α-quartz SiO2(0001) surface at a geminal hydroxyl coverage of 9.7 nm⁻², N atom (in C12H31N4W; bonded to H, 2 C and W; donating an H bond to O) of reacted W(NtBu)2(NMe2)2 (turned into C12H31N4W (with H from the slab, on O)), adsorbate coverage of 0.70 per nm² by HSE06 ΔSCF on r2SCAN+rVV10 geometries (remark: not checked against measurements; other products may be lower) => core-level N 1s binding-energy shift (relative to N bonded to 2 C and W in gaseous W(NtBu)2(NMe2)2) 1.91 eV